Computed values

Mg2Ni2Ta2O9 (Pbcn), neutral O vacancy
functional: r2SCAN+U
change of the net moment by a vacancy: 0.00 μB

AlLu3O6 (#148)
functional: a fit to the RPA's screening (on r2SCAN's bands)
inverse range of the screening: 1.46 Å⁻¹

As2Pd2Sr(110) (#139)
functional: DFT-r2SCAN
surface energy: 0.82 J/m²

CoMn2(001) (#139)
functional: DFT-r2SCAN
work function: 3.98 eV

C3MgN2Ti4 (#166)
functional: DFT-r2SCAN
density: 4.64 g/cm³
energy above competing phases: 29 meV/atom
cohesive energy: 6.49 eV/atom
states at Fermi level: 0.11 per eV per atom

O49Pb2Si23 (#1)
functional: DFT-HSE06
computed least direct gap: 5.37 eV
computed band gap with spin-orbit coupling: 5.09 eV

CaCu4P2 (#136)
functional: DFT-HSE06
computed band gap: 0.00 eV

(N2O)(SO2F2)2 (P1), (100) surface
functional: r2SCAN+rVV10
surface energy: 0.10 J/m²

Ag32F40Li7Tl(011) (#1)
functional: DFT-r2SCAN
surface energy: 0.44 J/m²

YZn3P3 (P63/mmc)
functional: the study of doping limits (r2SCAN, against HSE06's band edges)
p-type doping limit above the valence-band top: -0.25 eV
n-type doping limit below the conduction-band bottom: -0.04 eV

Al2P2SZn (#156)
functional: DFT-r2SCAN
formation energy: -0.82 eV per atom

BaHgSe2 (#36)
functional: DFT-r2SCAN
shear modulus: 14 GPa
Young's modulus: 35 GPa

BaN4Si2Sr (#57)
functional: G0W0@r2SCAN
computed band gap by G0W0: 4.55 eV

chalcopyrite CdGeAs2 (I-42d), start: r²SCAN
functional: G0W0@r2SCAN
least direct gap by G0W0 from r2SCAN: 0.41 eV
excess of the least direct gap over the band gap by G0W0 from r2SCAN: 0.00 eV
measured: band gap 0.53 eV

SrLa2Co2ThO8 (P4/nbm), (103) surface
functional: DFT-r2SCAN
surface energy: 0.93 J/m²

inverse spinel Ga2MgO4 (#91)
functional: DFT-HSE06
computed least direct gap: 4.86 eV

AuGa2Ti(111) (#123)
functional: DFT-r2SCAN
adsorption energy of O by r2SCAN: -1.26 eV

Ga8O27STi8 (#1)
functional: DFT-HSE06
volume: 11.9 Å³ per atom

AcO (F-43m)
functional: r2SCAN+rVV10
formation energy: -2.84 eV per atom

Co2Ni6O9(2-1-12) (#162)
functional: DFT-r2SCAN
surface energy: 1.16 J/m²

PbTcO3 (P31c), (10-10) surface, on: cation
functional: DFT-r2SCAN
adsorption energy of CO on a metal or metalloid ion: -1.21 eV

Al2Nb3Sc2Si2 (#62)
functional: DFT-r2SCAN
shear modulus: 78 GPa
Young's modulus: 196 GPa

Al2In4S9 (#4)
functional: r2SCAN+rVV10
volume: 24.1 Å³ per atom

O36SnTa2W2Zr12 (#5)
functional: DFT-r2SCAN
formation energy: -3.32 eV per atom

In8MoSb15Sn3TeZn4(100) (#6)
functional: r2SCAN+rVV10
surface energy: 0.59 J/m²

NbNi5Sb2Zn2 (#139)
functional: DFT-r2SCAN
formation energy: -0.17 eV per atom

B2Ba5N6Si (#44)
functional: r2SCAN+rVV10
density: 4.89 g/cm³
energy above competing phases: 108 meV/atom
cohesive energy: 5.22 eV/atom

Be2Se3Zn (#9)
functional: DFT-r2SCAN
bulk modulus: 74 GPa

Bi2PdRh(10-10) (#164)
functional: r2SCAN+rVV10
surface energy: 0.95 J/m²

Ca3O12Te2Zn3 (#230)
functional: DFT-HSE06
net magnetic moment: 0.00 μB per atom

bismuthinite (Bi2S3)
functional: an optimally tuned hybrid (PBE-based, with a spin-orbit correction)
computed excess of the least direct gap over the band gap, by the optimally tuned hybrid: 0.04 eV

olivine GeMn2O4
functional: r2SCAN+U
largest atomic moment: 4.26 μB
magnetisation: 0.00 T
lead of parallel spins over the best other order: -21 meV per magnetic atom